DFT results

Nb₂O₅ in P2₁2₁2₁, #19 | DFT-r2SCAN | formation energy: -2.82 eV atom⁻¹ [experimental value: Nb2O5 (phase not stated): formation enthalpy = -1901 kJ/mol (298 K)]
TlMgSbCl₆ in P312, #149 | r²SCAN+rVV10 | electron effective mass: 1.10 m_e
Sc₂ZrGaO in P4/mmm, #123 | DFT-r2SCAN | cell volume per atom: 16.6 A^3/atom
Ti6PtZn in Pm-3 | DFT-r2SCAN | maximum spin moment within an atomic sphere: 0.36 μB
Pt₃Ag₄ in C2/m, #12 | DFT-r2SCAN | nearest-neighbour Pt–Pt distance: 2.73 Å | nearest-neighbour Ag–Ag distance: 2.80 Å
Ag₂VO(P₂O₇) in P2₁/c, #14 | r²SCAN+U | elastic constant C11: 130 GPa | elastic constant C12: 53.9 GPa | elastic constant C13: 52.5 GPa | elastic constant C22: 77.4 GPa | elastic constant C23: 49.5 GPa | elastic constant C33: 177 GPa
BaRhIn in C2/m | DFT-r2SCAN | Ba 5p PDOS per atom integrated over occupied states: 5.9 | centroid of the occupied Ba 5p PDOS (EF = 0): -13.68 eV | Rh 4d PDOS per atom integrated over occupied states: 8.6 | centroid of the occupied Rh 4d PDOS (EF = 0): -1.87 eV | In 5s PDOS per atom integrated over occupied states: 1.4 | centroid of the occupied In 5s PDOS (EF = 0): -5.47 eV
PbUCl₆ in P-31c, #163 | r²SCAN+U | Pb 6s PDOS per atom integrated over occupied states: 2.0 | band center ε_6s − E_VBM of occupied Pb states: -6.62 eV | Pb 6p PDOS per atom integrated over occupied states: 1.1 | U 6d PDOS per atom integrated over occupied states: 2.1 | U 5f PDOS per atom integrated over occupied states: 2.7 | band center ε_5f − E_VBM of occupied U states: -0.81 eV
Li4PoO5 in P-1 | DFT-r2SCAN | electron effective mass at 25° from [11−1]: 0.57 m_e | electron effective mass at 17° from [111]: 0.75 m_e | electron effective mass me* (21° off the b-axis): 0.86 m_e
YMg14Nb in Amm2 | DFT-r2SCAN | mean Bader atomic volume of yttrium: 21.9 Å3 | mean Bader atomic volume of magnesium: 19.4 Å3 | mean Bader atomic volume of niobium: 72.8 Å3
Pt₆InGe in P4/mmm, #123 | DFT-r2SCAN | bulk resistivity times mean free path along the axis where the product is largest: 19.9 ×10⁻¹⁶ Ω m²
Rb₂CoCrS₄ in Fddd, #70 | r²SCAN+rVV10 | site-resolved magnetic moment (Co): 2.13 μB | site-resolved magnetic moment (Cr): -1.64 μB | site-resolved magnetic moment (S): 0.11 μB